aqueous conversion of [Fe(CN)(H2O)5]⁺ (octahedral, quintet, ligand bound by 1 C) to [Fe(CN)(H2O)4]⁺ (trigonal bipyramidal, quintet, ligand bound by 1 C), balanced by liquid water; ligand, in any protonation state: cyanide; PBE0-D3(BJ)/SMD//B3LYP-D4 with no outer waters (remark: not checked against measurements); Gibbs energy change under standard-state conditions at 25 °C 8.0 kJ mol⁻¹
the reaction BOH* → OH* + B* on W(110); RPBE//rev-vdW-DF2 (remark: not checked against measurements); reaction energy for separately adsorbed reactants and products 0.38 eV
gaseous IrCl3(OH)⁺, cation of: trichloro(hydroxo)iridium; ωB97M-V//ωB97X-D3(BJ); GS spin multiplicity 1
C (carbon) in Fd-3m, #227, single vacancy next to a boron substitutional, charge -1, spin 1, about C3v symmetry, nucleus: C with 4 C at 1.54 to 1.56 Å, 2.46 Å from the atom with the most spin, mean of 3 alike; DD-PBE0 on HSE06 geometries; isotropic ¹³C hyperfine coupling constant 13.0 MHz; dipolar ¹³C hyperfine coupling constant T (A∥ = a_iso + 2T) 1.88 MHz; spin-up minus spin-down electron count in the atom's Voronoi cell 0.028 electrons
interstitial N2 molecule in a-InGaZnO of composition In:Ga:Zn = 4:1:1, Fermi level at the conduction band minimum, against N2 gas; HSE06 (remark: a learned potential made the glass; not checked against measurements; without dispersion); standard deviation of the energy of formation at charge 0 across sites neighbouring voids 0.34 eV
monoclinic zirconia in P21/c, #14, silicon at the zirconium position next to niobium at the zirconium position, charge -1, C1 symmetry; RPBE at r2SCAN's lattice; mean Si–O distance (defect Si to 4 O neighbours) 1.689 Å
gas-phase reaction ZnMe2 → ZnMe + Me; a collision-limit estimate on ωB97M(2)//PBE0-D3(BJ) (remark: not checked against measurements); log10 of an upper bound on the high-pressure rate constant in s⁻¹ at 200 °C -17.1; log10 of an upper bound on the high-pressure rate constant in s⁻¹ at 300 °C -11.0; log10 of an upper bound on the high-pressure rate constant in s⁻¹ at 400 °C -6.8
InGaZnO4 in a low-density amorphous state at 4.75 g/cm³, H atom (of a hydroxyl; nearest O at 0.971 and 2.50 Å; its O has Zn at 2.00 Å (which has 4 O), In at 2.33 Å (5 O), In at 2.48 Å (4 O)) at interstitial H (charge -1; as a hydroxyl; nearest metals Zn at 2.5 Å, In at 2.8 Å, Ga at 2.9 Å, In at 2.9 Å and Ga at 3.5 Å); r2SCAN (remark: such values missed their lab check, which had only other elements; a learned potential made the glass; it may ionize in a larger cell; metals trap two of the electrons, and in HSE06 such forms are almost never as stable as charge +1; includes a lasting rearrangement of the glass); ²H QCC (C_Q) 0.291 MHz; electric field gradient asymmetry parameter 0.03
a-SiO2 with an OH site density of 4.1 sites/nm², reaction O-H* + Ru(tmm)(CO)3 → O-Ru(CO)3(tmm·H)* (Ru(tmm)(CO)3 = tricarbonyl(trimethylenemethane)ruthenium) at a full inhibitor layer of butylphosphonic acid (bound by BuPO3H2 + OH* → PC4H10O3* + H2O; 3.4 per nm²), less one molecule per cell,, 1.45 nm² cell, gas at 10 Pa; transition-state theory on ωB97M-V//r2SCAN+rVV10 (remark: not checked against measurements; one patch of a glass that a learned potential made; the slab has a lower form; with estimated vibrations); log k (base 10, k in s⁻¹) for the surface reaction from the adsorbed state at 250 °C -4.4
ZnF2(110) surface, ligand transfer F* + TiCl4 → Cl* + TiFCl3, which hands Cl to a top Zn atom (originally bonded to 5 F), 1.65 nm² cell; ωB97M-V//r2SCAN+rVV10 (remark: r2SCAN+rVV10 missed its lab check on barriers; a lower path may exist; the saddle may be that of another motion); activation barrier from an intermediate 1.31 eV; transition-state energy relative to the separated reactants -0.85 eV; energy barrier of the back reaction from an intermediate 1.04 eV; overall energy barrier, desorption included (largest energy rise from any state to any later state) 1.73 eV
gas-phase reaction Al(N(CH3)2)2(acac) → Al(N(CH3)2)2 + acac, acac: acetylacetonate; ωB97M(2)//PBE0-D3(BJ) (remark: not checked against measurements); enthalpy of reaction at 298 K 560.6 kJ mol⁻¹
zinc-blende InP in F-43m, Ag on In's site, charge -2, no free-carrier scattering, 1e20 defects/cm³; PBEsol (partly with r2SCAN force constants) + T-matrix and Boltzmann transport (remark: the same calculation in r2SCAN missed its lab check on dopants that give free carriers; the change in the bonds probably reaches beyond the atoms calculated); κ_L (300 K, defect mass perturbation only) 50.4 W m-1 K-1
m-hafnium oxide, yttrium at the hafnium position, charge +1, spin 1, about C1 symmetry, nucleus: O with 3 Hf at 2.05 to 2.16 Å, 2.67 Å from the atom with the most spin; HSE06 (remark: a lower, rearranged state exists); p-orbital spin population in the atom's PAW sphere 0.051 electrons
adsorbed layer of P atoms on Rh(211), 1.07 nm² cell; rev-vdW-DF2 (remark: the surface itself rearranges); Φ at 16.9 adsorbates per nm² 4.96 eV; mean Bader charge per adsorbate at 16.9 per nm² 0.08 e
gas-phase dissociative electron attachment e⁻ + AlCpMe2 → AlMe2 + Cp⁻; r2SCAN-D4//ωB97X-D3(BJ) (remark: not checked against measurements); thermodynamic energy threshold E_thr at 0 K 1.54 eV
the gas-phase dissociative ionization e⁻ + AsHF2 → AsF2 + H⁺ + 2 e⁻; PBE0-D3(BJ)//ωB97X-D3(BJ) (remark: not checked against measurements); thermodynamic energy threshold E_thr at 0 K 16.38 eV
bare C54-phase TiSi2(001), C atom (in C4H10Ga; bonded to 2 H, C and Ga) of reacted GaEt3 (split into C4H10Ga (on Si and Ti) and C2H5 (on Si and Ti)), coverage 0.64 per nm²; RPBE ΔSCF on r2SCAN+rVV10 geometries (remark: not checked against measurements; the thin slab distorts; the surface is metastable, as it has a lower form; other products may be lower); core-level C 1s binding-energy shift (relative to C bonded to 2 H, C and Ga in gaseous GaEt3, after adding the adsorbate-free surface's work function) -1.25 eV
polar Pca2₁ phase of Hf0.5Zr0.5O2 with 6.25 cat.% Ge, (001) film at 0% biaxial strain, one quasi-random Hf15Zr15Ge2O64 cell, uniform polarization reversal with the polar and spacer layers swapping roles; r2SCAN+rVV10 (remark: this method missed its lab check; real films switch at far lower fields); intrinsic coercive field from the maximum slope of the switching path, forward 9.4 MV/cm; homogeneous-switching coercive field from the path's steepest slope, backward 8.7 MV/cm
TiN (titanium nitride) in Fm-3m, #225, A step, running along a close-packed direction and exposing a square microfacet, on N-terminated (111) terraces, unreconstructed, one layer high, from the vicinal (335) surface with terraces 9.5 Å wide, lowest-energy edge termination in PBEsol at midway chemical potentials, whose least coordinated atom is N with 3 neighbours, with 0.33 fewer N atoms per period than the crystal and its terraces would have; PBEsol; reduction in step energy per period due to relaxation -1147 meV; number of missing neighbors within 2.53 Å per step period, in excess of those of the terraces 0.0; periodicity L along the step direction 2.98 Å; height of the surface step 2.43 Å
non-crystalline In-Zn oxide of metal composition In:Zn = 1:5, O atom (bonded to 4 Zn at 1.91 to 2.05 Å), defect-free, quenched sample 2; LAK on r2SCAN geometries (remark: such values missed their lab check; a learned potential made the glass; the sign means little, as η is near 1); ¹⁷O C_Q 1.98 MHz
Si(100)-(2×1) passivated with one H per dimer atom (two per dimer), etch step (*Ge)2(*GeH)SiF + HF(g) → (*Ge)(*GeH)SiF2 + *GeH (HF breaking the Si-Ge back bond; Ge in place of three of the site's Si neighbours), 1.18 nm² cell; r2SCAN+rVV10; equilibrium length of the newly formed Si-F bond in the optimized product structure 1.60 Å; equilibrium length of the newly formed Ge-H bond in the optimized product structure 1.54 Å
gas-phase electron-impact dissociative ionization e + CFCl2 → CFCl⁺ + Cl + 2e; CCSD(T)//ωB97X-D3(BJ) (remark: not checked against measurements); thermodynamic energy threshold E_thr at 0 K 12.59 eV
gaseous SOCl2, name: thionyl chloride; B2GP-PLYP-D3(BJ)//ωB97X-D3(BJ) (remark: not checked against measurements); VIE 11.27 eV; IP_ad 10.75 eV; VEA 0.48 eV; VDE of the anion 4.34 eV
isolated neutral Sr–Bi atom pair, lowest electronic state found, relative to the separate atoms; scalar-relativistic CCSD(T) (remark: not checked against measurements; lacks spin-orbit coupling, which matters here); pair interaction energy at an interatomic distance of 1.1 Å 198.6 eV; pair interaction energy at an interatomic distance of 1.2 Å 135.7 eV; pair interaction energy at an interatomic distance of 1.3 Å 94.06 eV; pair interaction energy at an interatomic distance of 1.4 Å 65.69 eV; pair interaction energy at an interatomic distance of 1.5 Å 46.08 eV; pair interaction energy at an interatomic distance of 1.6 Å 32.42 eV
non-crystalline SiCN hydrogenated to 21 at.% H (cell formula Si46N32C26H28), reaction Si-H + H2O → Si-OH + H2 of one molecule with one Si-H bond, at one 1.46 Å bond picked as typical, with the attacked Si bonded to 1 H and 3 N, and the leaving H to 1 Si; PBE0-D3(BJ) on r2SCAN+rVV10 geometries (remark: barely checked against measurements; the glass is a bond-switching model; this glass's gap and easiest reactions may be those of defects; probably about 0.2 eV too low, to judge by coupled cluster on molecules); E_TS (vs. free gas + empty glass) 1.79 eV
PtAl2 (platinum dialuminide) in Fm-3m, #225, H bound to the Pt vacancy; RPBE on rescaled r2SCAN geometries (remark: not checked against measurements); base-10 logarithm of the number of vacancies per host atom needed to bind half of the hydrogen atoms at 100 °C -8.3; base-10 logarithm of the number of vacancies per host atom needed to bind half of the hydrogen atoms at 400 °C -4.8; base-10 logarithm of the number of vacancies per host atom needed to bind half of the hydrogen atoms at 800 °C -3.2
gaseous SOI2, name: diiodooxosulfur; CCSD(T)//ωB97X-D3(BJ) (remark: not checked against measurements); VIE 9.59 eV; AIE (cation rearranges) 9.26 eV; VEA 1.59 eV; AEA 2.75 eV; VDE of the anion 4.05 eV
F atom in an interstitial site of the asymmetric 70° (10 -6 -4 1)/(8 -6 -2 -9) GB in hcp Ru, site ranked 42 of 79 from the most stable by a learned potential, 0.99 solute atoms per nm²; PBEsol + Landauer transport (remark: the same calculation in r2SCAN missed its lab check on pure metals' clean boundaries; it moved off that site as it relaxed); Δγ_GB (specific resistance change from the clean GB) 0.152 fΩ m²; specific resistance 0.914 fΩ m²; average reflection probability R for electrons incident from the (10 -6 -4 1) grain 56.3 %; average reflection probability R for electrons incident from the (8 -6 -2 -9) grain 61.6 %; G/A (Landauer) 0.6448 ×10¹⁵ S/m²
the aqueous oxidation of the Si-Ge bond of SiH2(OH)-Ge(GeH3)3 (a cluster model of SiGe) by H2O2, 3 further explicit waters, etchant at 1 mol/L, multistep oxidation; ωB97M-V/SMD//B3LYP-D4 (remark: this method missed its lab check; ωB97M-V's barriers for Ge and SiGe are far above those from measured etch rates); ΔG‡ at 25 °C (maximum rise in G from the reactants or any prior minimum) 86.9 kJ mol⁻¹; lg(k/s⁻¹) per bond from Eyring theory at 25 °C and c(etchant) = 1 mol/L -2.4; decimal logarithm of the second-order Eyring rate coefficient per bond in dm³ mol⁻¹ s⁻¹ at 25 °C and infinite dilution -2.4
a-TiSi2O6, reaction Ti-O + H2O → Ti-OH + H-O of one molecule with one Ti-O bond, at one 1.75 Å bond picked for a low transition state, with the attacked Ti bonded to 4 O, and the leaving O to 2 Ti at an angle of 99° to the bond, with the molecule beside it, before it reacts; r2SCAN+rVV10 (remark: a learned potential made the glass; other bonds change too); atoms-in-molecules (AIM) charge on the Ti undergoing attack 2.28 e; Bader effective charge of the departing O atom -1.05 e; Bader charge of the oxygen from the molecule -1.29 e; net atomic charge of the transferred H from Bader analysis 0.67 e
2H-aluminum nitride, scandium at the aluminum position, neutral, averaged over directions; HSE06 (partly with r2SCAN force constants) + T-matrix and Boltzmann transport (remark: the same calculation in r2SCAN missed its lab check); defect concentration for a 10% reduction in lattice thermal conductivity at 300 K 9.2e+18 cm^-3; defect concentration for a 50% reduction in lattice thermal conductivity at 300 K 1.7e+20 cm^-3
Si vacancy on Ni/Si-terminated fluorite NiSi2(110), ideal cut; RPBE + transition-state theory with r2SCAN vibrations (remark: the same calculation in r2SCAN missed its lab check on pure metals' adatoms; which defect holds an off-stoichiometry is unsure; this ideal face wouldn't be stable in equilibrium); log₁₀ δD (surface mass transport, cm³/s, 100 °C, across [-110], stoichiometric) -34.4; log₁₀ δD (surface mass transport, cm³/s, 300 °C, across [-110], stoichiometric) -24.9; log₁₀ δD (surface mass transport, cm³/s, 400 °C, across [-110], stoichiometric) -22.2